Simulation summary

Q: What does PET-OMat-S+D3(BJ) (machine-learned potential) give for rhombohedral PtTi3S8 (R-3m, No. 166)?
A: The K0 is 34 GPa.

Task: estimate the PET-OMat-S (machine-learned potential) result for ZnPbTeO6 (P312).
Answer: K0 112 GPa

Task: estimate the DFT-PBEsol result for monoclinic NbHfCdC (P2/m, No. 10).
Answer: K0 141 GPa

Task: estimate the MACE-MPA-0 (machine-learned potential) result for NaLiInGaS4 (P1).
Answer: K0 30 GPa

Task: estimate the PET-OMAD-S (machine-learned potential) result for monoclinic ordered Cs0.5Rb1.5ZnSn (Pm, No. 6).
Answer: K0 13 GPa

Q: What does hybrid DFT (HSE06) give for Mg6Pt2Ag (P-3m1)?
A: The K0 is 71 GPa.

Task: estimate the MACE-MPA-0 (machine-learned potential) result for tetragonal AgWZr2 (P4/mmm, No. 123).
Answer: K0 113 GPa

Q: What does PET-OMat-S (machine-learned potential) give for cubic GaV3C (Pm-3m, No. 221) (in the Ti3GaC lattice)?
A: The K0 is 124 GPa.